Task: estimate the r²SCAN result for an In atom (bonded to 5 O; 3.32 Å from the defect) at an O vacancy holding one H (charge -1; as H on metal; the missing O was bonded to 2 In and 1 Ga; nearest metals Zn at 1.7 Å, In at 2.0 Å, In at 2.5 Å, Zn at 3.0 Å and Ga at 3.5 Å) in amorphous phase of InGaZnO4 (270 K/ps quench) (remark: not checked against measurements; a learned potential made the glass; it may ionize in a larger cell; metals trap two of the electrons, and in HSE06 such forms are almost never as stable as charge +1; without the cell's charged background, about 0.2 eV higher per unit of positive charge; with the core hole its sign may differ).
Answer: ΔE_B(In 1s, initial state) with respect to the pristine-film In average -0.01 eV and In 1s binding energy shift without final-state effects, relative to the same atom in the absence of the defect 0.10 eV